Calculated properties

LAK predicts that the point defect In_{Ti} in AlB2-type TiB2 (No. 191) (1 in every 8 substituted) has a N(E) within ~0.4 eV of EF of 0.143 states/eV per atom.
r2SCAN gives the point defect V_{Ba}[0] (8-fold site) in Ba2AlTe4 (No. 11) (supercell of 28 atoms) a mean outward NN displacement Δr around the defect of -0.049 Å and a maximum atomic displacement in the host lattice of 0.244 Å.
PET-OMat-S (machine-learned potential) predicts that a (001)-oriented Mg8Bi surface (No. 139) (8.9 Å thick) has a surface energy per unit area of 0.59 J m⁻².
HSE06 gives a (001)-oriented FeAl surface (No. 74) (12.3 Å thick) (remark: doubtful: the cells may be in different spin or electronic states, so their differences needn't come from the stated change) a N(E) within ~0.2 eV of EF of 0.218 states/eV per atom, a spin polarization P close to the Fermi level of -1.74 % and a maximum spin magnetic moment on a single atom of 2.996 μ_B.
MVS gives the (100) surface of CaIrSn3 (I4mm) (4.7 Å film) a N(E) within ~0.2 eV of EF of 0.467 states/eV per atom.
PBEsol gives Ta3Ru4Al (R-3m) a bulk modulus of 266 GPa.
HSE06 gives BaB6 (No. 221) (remark: doubtful: it includes the strain energy of another functional's geometry) an E_form of -0.46 eV per atom. In the lab, BaB6 (Pm-3m) shows a formation enthalpy of -79.6 kcal/mol (298 K).
LDA gives a film, in (100) orientation, of Mg2LaZn2 (slab thickness of about 9 Å, indexed in the ordered cell, La atoms nearest the surface replaced with Ce) a net magnetization of 0.12 μB per atom.
r2SCAN predicts that the point defect O_{N} in TaN (No. 109) (1 in every 18 substituted) has an energy of substitution of -0.04 eV.
r2SCAN predicts that In4SbTe3 (No. 139) has a N(E) within ~0.2 eV of EF of 0.339 states/eV per atom.
HSE06 gives CsVAsPS7 (No. 1) an E_form of -0.70 eV per atom.
r2SCAN predicts that the point defect Au_{Cu} in Ti2CuAl3 (No. 156) (1 in every 4 substituted) has an energy of substitution of -0.81 eV.
PBEsol+DMFT predicts that a (110)-oriented YPdNiIn surface (No. 216) (7.0 Å thick) has a largest long-lived d-shell local moment in the paramagnetic state of 0.094 μ_B, a maximum equal-time d-shell moment of 0.987 μ_B and a quasiparticle mass enhancement of 1.154.
r2SCAN+rVV10+SOC predicts that the point defect Ga_{Zn} in Sc4RhNi2Zn (No. 166) (1 in every 4 substituted) has a N(E) within ~0.4 eV of EF of 0.607 states/eV per atom.
r2SCAN predicts that Au substituting for Pd (site 3 of 5) in Pd2CuSn (Pmmm) (12.5% Au) has a N(E) within ~0.4 eV of EF of 0.436 states/eV per atom.
HSE06 predicts that a (001)-oriented Mg2Ir3Zn6 surface (No. 12) (9.5 Å thick) has a N(E) within ~0.2 eV of EF of 0.268 states/eV per atom.
HSE06 gives the point defect V_{Hf}[0] in Hf3RhCo2Al3 (No. 157) (27-atom host supercell, chemical potentials taken from the elemental phases) (remark: doubtful: it includes the strain energy of another functional's geometry) a formation energy of 3.85 eV.
r2SCAN+D3(BJ) predicts that the point defect Sb_{Se} (next to 1 Sn and 2 Ta) in VSn2TaSe8 (No. 10) (1 in every 16 substituted) has an energy of substitution of 1.38 eV.
SOGGA gives the point defect P_{Se} in Ba3In2O5Se (No. 123) (1 in every 4 substituted) (remark: doubtful: differences from other cells or methods may come from unequal k-meshes, smearings or other settings) a maximum spin magnetic moment on a single atom of 0.301 μ_B.
GAM predicts that a (10-10)-oriented Fr2HCl surface (No. 166) (8.2 Å thick) (remark: doubtful: it includes the strain energy of another functional's geometry) has a surface energy per unit area of 0.23 J m⁻².
LDA predicts that the point defect Sb_{Si} in SrSiO3 (No. 33) (1 in every 8 substituted) (remark: doubtful: it includes the strain energy of another functional's geometry) has an energy of substitution of 6.51 eV.
r2SCAN predicts that YLuZn2P2O2 (No. 10) has a mean interatomic distance between lutetium and its 4 nearest neighbouring atoms of 2.257 Å and a mean interatomic distance between yttrium and its 4 nearest neighbouring atoms of 2.295 Å.
HSE06 predicts that Sr2GeO4 (No. 40) has a calculated widest DOS gap near the Fermi level EF of 4.974 eV and a calculated E_gap (HOMO-LUMO) of 4.974 eV.
HSE06+D3(BJ) predicts that the point defect Al_{Sn} in Hf2SnSSe5 (No. 156) (1 in every 4 substituted) has a calculated E_gap (HOMO-LUMO) of 0.000 eV and a maximum spin magnetic moment on a single atom of 0.128 μ_B.